{"formula": "Sc3Zr3CuTe2", "sg": "P-62m", "xc": "r²SCAN", "Zr quadrupolar coupling magnitude [MHz]": 24.9, "highest nuclear quadrupole resonance frequency of zirconium [MHz]": 6.93, "principal component of the electric field gradient at the copper site [×10²¹ V/m²]": 6.51, "η of the EFG at Cu": 0.00, "Cu quadrupolar coupling magnitude [MHz]": 34.7, "highest nuclear quadrupole resonance frequency of copper [MHz]": 17.3}
{"formula": "Co6ZnIn5", "sg": "Cmmm", "xc": "r²SCAN", "heat of formation [eV per atom]": 0.17}
{"formula": "Ga₉Ir₂Mg₃", "sg": "Immm", "xc": "r²SCAN", "calculated band gap with SOC [eV]": 0.00}
{"formula": "Sc₂NiBaS₄", "sg": "Cmcm", "xc": "r²SCAN", "second-order elastic constant C44 [GPa]": 39.4, "second-order elastic constant C55 [GPa]": 39.8, "second-order elastic constant C66 [GPa]": 49.5}
{"formula": "Fe₃O₂F₄", "sg": "C2/m", "xc": "r²SCAN+U", "magnetization M [μ_B/atom]": 0.11}
{"formula": "Ga₃MgY", "sg": "I4̄m2", "xc": "r²SCAN", "principal component of the electric field gradient at the yttrium site [×10²¹ V/m²]": 4.30, "η of the EFG at Y": 0.00, "principal component of the electric field gradient at the magnesium site [×10²¹ V/m²]": -1.09, "η of the EFG at Mg": 0.00, "Mg quadrupolar coupling magnitude [MHz]": 5.24, "highest nuclear quadrupole resonance frequency of magnesium [MHz]": 1.57}
{"formula": "Rh₂CoLa₆", "sg": "P2₁/c", "xc": "r²SCAN", "average volume per atom [Å³/atom]": 29.8}
{"formula": "In₄RuNiSr₂", "sg": "Amm2", "xc": "r²SCAN", "modulus of elasticity in shear [GPa]": 27.9, "elastic modulus (E) [GPa]": 71.0, "Poisson coefficient": 0.27, "crystal density [g/cm3]": 6.87, "bulk modulus [GPa]": 48.4, "elastic anisotropy (universal index)": 1.0}
{"formula": "IrHoGe₂", "sg": "Immm", "xc": "r²SCAN", "DOS(EF) [per eV per atom]": 0.28}
{"formula": "Ni5Sb", "sg": "Cmme", "case": "121Sb Mössbauer spectrum", "xc": "r²SCAN", "Sb isomer shift relative to InSb [mm/s]": 3.47, "nuclear quadrupole coupling constant of antimony [mm/s]": -1.47, "principal component of the electric field gradient at the antimony site [×10²¹ V/m²]": 3.35, "η of the EFG at Sb": 0.31}
{"formula": "Bi₃Ag₃GeS₈", "sg": "R3̄m", "xc": "r²SCAN", "DOS effective mass md* of the conduction band [m0]": 1.1, "effective conduction band density of states (300 K) [cm^-3]": 2.8e+19, "energy difference between the first and second conduction bands [eV]": 0.45, "hole effective mass mp* [m0]": 0.36, "hole DOS effective mass [m0]": 1.2, "hole effective density of states (Nv) at 300 K [cm^-3]": 3.1e+19}
{"formula": "AgRhCa₄", "sg": "P4/mmm", "xc": "r²SCAN", "reflectance at 450 nm [%]": 57, "reflectance at 550 nm [%]": 60, "reflectance at 633 nm [%]": 68, "reflectance at 650 nm [%]": 68}